DFT results

Q: What does rev-vdW-DF2 give for the Cu(111) slab with a single P-for-Cu substitution at 2.1 Å depth (remark: this method missed its lab check on pure metals)?
A: The substitution energy (P taken from gaseous PH3 minus 3/2 H2, Cu returned to solid Cu) is -0.16 eV and the segregation energy (from the like site 4.1 Å deep, negative if this site is favored) is 0.01 eV.

Task: estimate the rev-vdW-DF2 result for Cl in place of one Al atom 2.9 Å below the Al-terminated NiAl(100) surface (remark: this method missed its lab check on pure metals; the clean slab may be magnetic; run without spin, though it may be magnetic).
Answer: substitution energy (Cl taken from gaseous HCl minus ½ H2, Al returned to solid Al) 3.87 eV

Task: estimate the rev-vdW-DF2 result for the Rh(110) slab with a single Pt-for-Rh substitution at 5.2 Å depth (remark: this method missed its lab check on pure metals).
Answer: substitution energy (Pt taken from solid Pt, Rh returned to solid Rh) -0.04 eV

Task: estimate the BEEF-vdW on rescaled rev-vdW-DF2 geometries result for Cl in place of one Ta atom 3.3 Å below the N-terminated ε-TaN(10-11) surface (remark: the same calculation in rev-vdW-DF2 missed its lab check on pure metals).
Answer: substitution energy (Cl taken from gaseous HCl minus ½ H2, Ta returned to solid Ta) 6.32 eV

Task: estimate the RPBE on rescaled rev-vdW-DF2 geometries result for F_Si in TiSi(210) (Si/Ti-terminated, site depth 3.4 Å) (axes b < c < a) (remark: the same calculation in rev-vdW-DF2 missed its lab check on pure metals).
Answer: substitution energy (F taken from gaseous HF minus ½ H2, Si returned to solid Si) 1.64 eV and segregation energy (from the like site 5.0 Å deep, negative if this site is favored) -0.13 eV

Task: estimate the r²SCAN+rVV10 on rescaled rev-vdW-DF2 geometries result for Sn_Mo in Mo$_3$Si(110) (Si-terminated, site depth 2.4 Å) (remark: the same calculation in rev-vdW-DF2 missed its lab check on pure metals; metastable, as a structure with a displaced host atom lies lower).
Answer: substitution energy (Sn taken from solid α-Sn, Mo returned to solid Mo) 2.92 eV and segregation energy (from the like site 4.1 Å deep, negative if this site is favored) -0.03 eV

Task: estimate the r²SCAN+rVV10 on rescaled rev-vdW-DF2 geometries result for Si in place of one Ru atom in the top plane of the Ru(0001) surface (remark: the same calculation in rev-vdW-DF2 missed its lab check on pure metals).
Answer: substitution energy (Si taken from solid Si, Ru returned to solid Ru) -1.71 eV and segregation energy (from the like site 4.2 Å deep, negative if this site is favored) -1.36 eV

Q: What does RPBE on rescaled rev-vdW-DF2 geometries give for the Ti(0001) slab with a single Sb-for-Ti substitution at 4.5 Å depth (remark: the same calculation in rev-vdW-DF2 missed its lab check on pure metals; magnetic, but relaxed without spin)?
A: The substitution energy (Sb taken from gaseous SbH3 minus 3/2 H2, Ti returned to solid Ti) is -2.22 eV.

Task: estimate the BEEF-vdW on rescaled rev-vdW-DF2 geometries result for substitutional Ge on one Al site 4.0 Å below the Al-terminated Al$_3$Ti(110) surface (remark: the same calculation in rev-vdW-DF2 missed its lab check on pure metals).
Answer: substitution energy (Ge taken from solid Ge, Al returned to solid Al) -0.10 eV

Task: estimate the rev-vdW-DF2 result for a single substitutional Ta impurity in the surface plane of Ir(111) (remark: this method missed its lab check on pure metals).
Answer: substitution energy (Ta taken from solid Ta, Ir returned to solid Ir) -1.99 eV and segregation energy (from the like site 4.4 Å deep, negative if this site is favored) 0.25 eV

Task: estimate the rev-vdW-DF2 result for Rh substituting for one Si atom at a depth of 0.5 Å in Si-terminated tetragonal MoSi$_2$(112) (remark: this method missed its lab check on pure metals; metastable, as a structure with a displaced host atom lies lower).
Answer: substitution energy (Rh taken from solid Rh, Si returned to solid Si) 0.12 eV and segregation energy (from the like site 4.4 Å deep, negative if this site is favored) -2.21 eV

Task: estimate the BEEF-vdW on rescaled rev-vdW-DF2 geometries result for the Mo_Si defect 0.6 Å beneath the Ni-terminated (100) surface of δ-Ni$_2$Si (indexed with b < a < c) (remark: the same calculation in rev-vdW-DF2 missed its lab check on pure metals; the clean slab may be magnetic).
Answer: substitution energy (Mo taken from solid Mo, Si returned to solid Si) 2.54 eV

Task: estimate the RPBE on rescaled rev-vdW-DF2 geometries result for Rh_Ni in NiSi(111) (Ni/Si-terminated, site depth 0.5 Å) (indexed with b < a < c) (remark: the same calculation in rev-vdW-DF2 missed its lab check on pure metals).
Answer: substitution energy (Rh taken from solid Rh, Ni returned to ferromagnetic solid Ni) -0.47 eV and segregation energy (from the like site 4.0 Å deep, negative if this site is favored) 0.05 eV

Task: estimate the r²SCAN+rVV10 on rescaled rev-vdW-DF2 geometries result for the Sb_Si defect at a site 2.1 Å beneath the Ru/Si-terminated (110) surface of CsCl-structured RuSi (remark: the same calculation in rev-vdW-DF2 missed its lab check on pure metals).
Answer: substitution energy (Sb taken from gaseous SbH3 minus 3/2 H2, Si returned to solid Si) 1.28 eV and segregation energy (from the like site 4.2 Å deep, negative if this site is favored) -0.10 eV

Task: estimate the r²SCAN+rVV10 on rescaled rev-vdW-DF2 geometries result for the W(100) slab with a single In-for-W substitution at 4.6 Å depth (remark: the same calculation in rev-vdW-DF2 missed its lab check on pure metals).
Answer: substitution energy (In taken from gaseous InH3 minus 3/2 H2, W returned to solid W) 0.14 eV

Q: What does RPBE on rescaled rev-vdW-DF2 geometries give for a single substitutional Ni impurity in the surface plane of Ta(110) (remark: the same calculation in rev-vdW-DF2 missed its lab check on pure metals)?
A: The substitution energy (Ni taken from ferromagnetic solid Ni, Ta returned to solid Ta) is -0.46 eV and the segregation energy (from the like site 4.6 Å deep, negative if this site is favored) is -0.44 eV.

Q: What does RPBE on rescaled rev-vdW-DF2 geometries give for Cl substituting for one Al atom at a depth of 4.3 Å in Al/Rh-terminated RhAl(110) (remark: the same calculation in rev-vdW-DF2 missed its lab check on pure metals)?
A: The substitution energy (Cl taken from gaseous HCl minus ½ H2, Al returned to solid Al) is 6.39 eV.

Task: estimate the rev-vdW-DF2 result for one platinum atom incorporated on the cobalt sublattice of CoAl at 2.1 Å below the Al/Co-terminated (110) face (remark: this method missed its lab check on pure metals).
Answer: substitution energy (Pt taken from solid Pt, Co returned to ferromagnetic solid Co) -0.81 eV and segregation energy (from the like site 4.1 Å deep, negative if this site is favored) -0.26 eV

Q: What does RPBE on rescaled rev-vdW-DF2 geometries give for Mo_Al in IrAl(110) (Al/Ir-terminated, site depth 2.2 Å) (remark: the same calculation in rev-vdW-DF2 missed its lab check on pure metals)?
A: The substitution energy (Mo taken from solid Mo, Al returned to solid Al) is 2.44 eV and the segregation energy (from the like site 4.4 Å deep, negative if this site is favored) is -0.87 eV.

Task: estimate the r²SCAN+rVV10 on rescaled rev-vdW-DF2 geometries result for Mg_Ta in TaSi$_2$(10$\bar{1}$2) (Si-terminated, site depth 3.3 Å) (remark: the same calculation in rev-vdW-DF2 missed its lab check on pure metals).
Answer: substitution energy (Mg taken from solid Mg, Ta returned to solid Ta) 2.65 eV and segregation energy (from the like site 4.2 Å deep, negative if this site is favored) -0.40 eV

Task: estimate the BEEF-vdW on rescaled rev-vdW-DF2 geometries result for In in place of one Ta atom 4.0 Å below the Al-terminated Al3Ta(110) surface (remark: the same calculation in rev-vdW-DF2 missed its lab check on pure metals).
Answer: substitution energy (In taken from gaseous InH3 minus 3/2 H2, Ta returned to solid Ta) 0.70 eV

Task: estimate the RPBE on rescaled rev-vdW-DF2 geometries result for the Mo(110) slab with a single B-for-Mo substitution at 4.4 Å depth (remark: the same calculation in rev-vdW-DF2 missed its lab check on pure metals).
Answer: substitution energy (B taken from gaseous BH3 minus 3/2 H2, Mo returned to solid Mo) 1.05 eV

Q: What does r²SCAN+rVV10 on rescaled rev-vdW-DF2 geometries give for Ta_Zr in ZrSi$_2$(021) (Si-terminated, site depth 1.1 Å) (axes c < a < b) (remark: the same calculation in rev-vdW-DF2 missed its lab check on pure metals)?
A: The substitution energy (Ta taken from solid Ta, Zr returned to solid Zr) is 0.98 eV and the segregation energy (from the like site 4.6 Å deep, negative if this site is favored) is -0.13 eV.

Task: estimate the RPBE on rescaled rev-vdW-DF2 geometries result for B in place of one Sc atom 4.9 Å below the Al/Sc-terminated Al3Sc(111) surface (B relaxes off the site) (remark: the same calculation in rev-vdW-DF2 missed its lab check on pure metals).
Answer: substitution energy (B taken from gaseous BH3 minus 3/2 H2, Sc returned to solid Sc) 2.87 eV

Q: What does RPBE on rescaled rev-vdW-DF2 geometries give for S substituting for one Ti atom at a depth of 4.2 Å in Al-terminated γ-TiAl(110) (indexed on the four-atom unit cell) (remark: the same calculation in rev-vdW-DF2 missed its lab check on pure metals)?
A: The substitution energy (S taken from gaseous H2S minus H2, Ti returned to solid Ti) is 0.68 eV.

Task: estimate the rev-vdW-DF2 result for Sb in place of one Ni atom 0.7 Å below the Si-terminated NiSi2(111) surface (Sb relaxes off the site) (remark: this method missed its lab check on pure metals).
Answer: substitution energy (Sb taken from gaseous SbH3 minus 3/2 H2, Ni returned to ferromagnetic solid Ni) -0.24 eV

Q: What does rev-vdW-DF2 give for Pt substituting for one Cu atom at a depth of 1.0 Å in Al-terminated θ-CuAl$_2$(001) (remark: this method missed its lab check on pure metals)?
A: The substitution energy (Pt taken from solid Pt, Cu returned to solid Cu) is -2.03 eV and the segregation energy (from the like site 3.5 Å deep, negative if this site is favored) is -0.21 eV.

Task: estimate the rev-vdW-DF2 result for Ga in place of one Ni atom in the top plane of the ferromagnetic Ni(111) surface (remark: this method missed its lab check on pure metals).
Answer: substitution energy (Ga taken from gaseous GaH3 minus 3/2 H2, Ni returned to ferromagnetic solid Ni) -3.07 eV and segregation energy (from the like site 4.0 Å deep, negative if this site is favored) -0.61 eV

Task: estimate the rev-vdW-DF2 result for Ru_Co in CoSi$_2$(110) (Co/Si-terminated, site depth 3.8 Å) (remark: this method missed its lab check on pure metals).
Answer: substitution energy (Ru taken from solid Ru, Co returned to ferromagnetic solid Co) 0.86 eV

Task: estimate the BEEF-vdW on rescaled rev-vdW-DF2 geometries result for Al_Nb in NbSi$_2$(10$\bar{1}$2) (Si-terminated, site depth 3.3 Å) (remark: the same calculation in rev-vdW-DF2 missed its lab check on pure metals).
Answer: substitution energy (Al taken from solid Al, Nb returned to solid Nb) 2.65 eV and segregation energy (from the like site 4.1 Å deep, negative if this site is favored) -0.44 eV

Task: estimate the RPBE on rescaled rev-vdW-DF2 geometries result for substitutional I (Si site, 4.2 Å deep) in Si-terminated RhSi(011) (MnP prototype) (indexed with b < a < c) (remark: the same calculation in rev-vdW-DF2 missed its lab check on pure metals; a whole plane shifted sideways, so it may depend on the slab's size).
Answer: substitution energy (I taken from gaseous HI minus ½ H2, Si returned to solid Si) 3.49 eV

Q: What does rev-vdW-DF2 give for the O_Al defect in the topmost plane of the Al-terminated (100) surface of RuAl (O displaced from the lattice site after relaxation) (remark: this method missed its lab check on pure metals; metastable, as the impurity lies lower away from the site)?
A: The substitution energy (O taken from gaseous H2O minus H2, Al returned to solid Al) is 2.17 eV and the segregation energy (from the like site 5.8 Å deep, negative if this site is favored) is -2.57 eV.